Calculated properties

Within BEEF-vdW, Sn6PtSr2 (P-3m1) is found to have a density of states within about 0.2 eV of the Fermi level of 0.453 states/eV per atom.